Sc2PdGa3 (P63/mmc)
functional: DFT-r2SCAN
average DOS within approximately ±0.4 eV of the Fermi level: 0.718 states/eV per atom

UAu2Al (Pnma)
functional: DFT-r2SCAN
remark: not the ground state
average DOS within approximately ±0.4 eV of the Fermi level: 0.875 states/eV per atom
spin polarization around the Fermi energy: 47.97 %
largest atomic spin magnetic moment: 2.499 Bohr magnetons

Ba5SrLa2In8 (I4/mmm)
functional: DFT-r2SCAN
remark: doubtful: the cell and its end members may not have kept one structure
mixing energy relative to Sr3LaIn4 and Ba3LaIn4 in the P4/mmm structure: -3.908 meV/atom

tetragonal MnV2O4 (I41/amd), Pb_V, 1 out of 8
functional: PBEsol+U
remark: not the ground state; doubtful: the cells may differ in a second way, such as a distortion that only some of them made, so their differences needn't come from the stated change
average DOS within approximately ±0.4 eV of the Fermi level: 0.205 states/eV per atom

CoGaSn (F-43m), Al_Ga, 1 out of 8
functional: DFT-PBEsol
average DOS within approximately ±0.4 eV of the Fermi level: 0.697 states/eV per atom

BaY2NiO5 (Immm), (100) surface, 3.7 Å film
functional: DFT-PBEsol
remark: not the ground state
magnetization M: 0.22 Bohr magnetons per atom

potassium hydrosulfide (KHS) (R3m), (11-20) surface plane, d_slab = 12.3 Å
functional: HISS
theoretical minimum direct energy gap: 4.547 eV

MgLaZn2In (I-4m2), (100) surface plane, d_slab = 4.4 Å
functional: DFT-PBEsol
work function: 3.76 eV

LaRhAsF (P4/nmm), (101) surface, 10.9 Å film
functional: PET-MAD-S 1.6 (machine-learned potential)
E_surf: 0.84 J/m²

MgZr2 (C2/m)
functional: BEEF-vdW
average DOS within approximately ±0.4 eV of the Fermi level: 0.896 states/eV per atom

ordered Hf0.75Zr1.25O (Imm2)
functional: r2SCAN+D3(BJ)-ATM
mean atomic volume: 15.7 Å³ per atom

Sc4AsP2S (Cmmm)
functional: DFT-r2SCAN
average bond length from P to its 6 closest atoms: 2.665 Å

Al2PN (Cm)
functional: DFT-r2SCAN
mean atomic volume: 14.6 Å³ per atom

SrAg3Ga9 (P-1)
functional: DFT-PBEsol
average DOS within approximately ±0.4 eV of the Fermi level: 0.345 states/eV per atom

LiZrPdIn (F-43m), Hg_In, 1 out of 8
functional: DFT-r2SCAN
theoretical largest energy gap near the Fermi level: 0.680 eV
theoretical energy of the lowest unoccupied state relative to the highest occupied state: 0.000 eV

Ag4Al3 (P1)
functional: DFT-r2SCAN
a-axis lattice constant: 2.951 Å
unit cell dimension b: 6.253 Å
lattice parameter c: 6.926 Å